Compound, Case, Method, Remark, Integrated s spin density within the atom's PAW sphere [electrons], p contribution to the atom's net spin in its projector augmented-wave (PAW) sphere [electrons], Local d spin magnetization in the PAW sphere [electrons]
amorphous InGaZnO4 (cooled at 3 K/ps), "In atom (neighbours O at 2.10, 2.16, 2.19, 2.25, 2.25 and 2.43 Å; nearest metal In at 3.10 Å; 2.49 Å from the defect) at interstitial H (charge 0; as H on metal; nearest metals Zn at 1.8 Å, Zn at 1.9 Å, In at 2.5 Å, Ga at 2.8 Å and Zn at 3.4 Å)", HSE06 on r2SCAN geometries, a learned potential made the glass; the structure isn't a minimum in HSE06; this form is never the stable one in HSE06, -0.004, -0.004, 0.000